Calculated properties

When AgCu7PbN3 (Cm) (far pair) is calculated with PBEsol (remark: doubtful: the cells may differ in a second way, such as a distortion that only some of them made, so their differences needn't come from the stated change), the minimum distance between the two lead atoms is 4.831 Å.